Simulation summary

Crystal, Symmetry, Case, Functional, Remark, Result
Cd + Os system (two neutral atoms in free space), -, "lowest electronic state found, spin-unrestricted", scalar-relativistic r2SCAN, -, Nα − Nβ at R = 2 Å 4; Nα − Nβ at R = 2.2 Å 4; Nα − Nβ at R = 2.4 Å 4; Nα − Nβ at R = 2.6 Å 4
the reaction MoO(NH2)Cl4* → MoOCl4* + NH2* on Mo/N-terminated β-Mo2N(001), -, -, RPBE//rev-vdW-DF2, this method puts whole depositions too far uphill, reaction energy with each species adsorbed separately -2.26 eV
hydrogen-terminated Si(110) surface, -, "reaction SiCl2(g) + H* → SiHCl2* (insertion in a surface bond) at a surface Si atom, 1.25 nm² cell", rev-vdW-DF2//r2SCAN+rVV10, not checked against measurements, "transition-state energy relative to the adsorbed state 0.70 eV; relative energy of the transition state (zero = separated reactants) 0.21 eV; activation energy of the reverse reaction 1.82 eV; energetic span δE, max(Ej − Ei) with state j after state i 0.70 eV"
polar orthorhombic (Pca21) ZrO2 with Co on 3.12% of the cation sites and compensating vacancies on 1.56% of the O sites, -, "stress-free, one quasi-random Zr31CoO63 cell, single domain, axis 1 the long one and 3 along the polarization as counted from fluorite", DFT-PBEsol, not checked against measurements, C11 338 GPa; C22 356 GPa; C33 356 GPa; C23 120 GPa; C13 106 GPa; C12 133 GPa
asymmetric 26.5° grain boundary (7 -12 4)/(-13 -6 2) (Σ19) in bcc Mo, -, -, RPBE, not checked against measurements, grain boundary energy per unit area 1.4 J m⁻²
gas-phase reaction InMe2Cl + NH3 → InMeCl(NH2) + CH4, -, -, CCSD(T)//PBE0-D3(BJ), not checked against measurements; the barrier from the reactants' complex may be much higher, "HTS − ΣH(separated reactants) at 298 K, one step 88.5 kJ/mol"
third intermediate in the aqueous cleavage of the Zr-O bond of Zr(OH)2F-OZr(OH)3 (a cluster model of ZrO2) by HF with H3O⁺, -, "3 further explicit waters, etchant at 1 mol/L, its parts already together, a path on which the metal first binds the new group; at this point: with the bond whole and a new group other than water on the metal", B3LYP-D4/C-PCM, -, Zr(central)–O(leaving) bond length 2.461 angstrom
amorphous phase of In-Ga-Zn-O with 4:1:1 cation stoichiometry, -, "In atom (with a share of the trapped electrons; neighbours O at 2.12, 2.14, 2.20 and 2.63 Å; nearest metal In at 2.69 Å; 2.9 Å from the defect) at interstitial H (charge -1; as a hydroxyl; nearest metals In at 2.4 Å, In at 2.4 Å, In at 2.5 Å, In at 2.9 Å and Ga at 3.0 Å)", HSE06 on r2SCAN geometries, "such values missed their lab check, which had only other elements; a learned potential made the glass; metals trap two of the electrons, and in HSE06 such forms are almost never as stable as charge +1; includes a lasting rearrangement of the glass", ¹¹⁵In C_Q -349 MHz; electric-field-gradient (EFG) asymmetry η 0.70
InGaZnO4 in the amorphous phase, -, "O atom (bonded to 2 In and 1 Ga; 3.10 Å from the defect) at an O vacancy holding two H (charge +2; as one H on metal and a hydroxyl; the missing O was bonded to 3 In and 1 Zn; nearest metals In at 1.8 Å, Zn at 2.0 Å, In at 2.4 Å, In at 2.6 Å and Ga at 3.5 Å)", DFT (r2SCAN), such values missed their lab check; a learned potential made the glass; includes a lasting rearrangement of the glass, C_Q(¹⁷O) 5.82 MHz; electric-field-gradient (EFG) asymmetry η 0.09
amorphous Si3N4 surface bearing 4.3 fluorine atoms and 4.3 NH groups per square nanometer, -, "etch step (*N)2SiF2 + HF(g) → (*N)SiF3 + *NH (HF breaking the Si-N back bond; once the site has reacted with 1 HF), at the Si that starts bonded to F at 1.58, F at 1.58, N at 1.72 and N at 1.74 Å, whose 1.72 Å bond breaks, 1.16 nm² cell", r2SCAN+rVV10, "one patch of a glass that a learned potential made; one site of one small amorphous model; the surface is metastable, as it has a lower form", "zero-point vibrational energy (ZPVE) correction to the barrier height from the adsorbed state -0.07 eV; zero-point energy difference, transition state minus isolated reactants 0.00 eV; ΔZPE for reactant adsorption 0.07 eV"
adsorbed Ti(CH3CH(CH3)O)(NH3) on the nitrogen/titanium-terminated (100) surface of TiN, -, -, rev-vdW-DF2, this method missed its lab check, "energy of formation from Ti(s), CH4(g), H2O(g), NH3(g) and H2(g) 0.52 eV"
Al1 As4 In3, P-43m, "N interstitial (N(i)), an ordered alloy", hybrid DFT (HSE06), -, "closest nitrogen–aluminum distance, charge state +1 1.78 angstrom; closest nitrogen–arsenic distance, charge state 0 1.79 angstrom; closest nitrogen–aluminum distance, charge state -1 1.77 angstrom"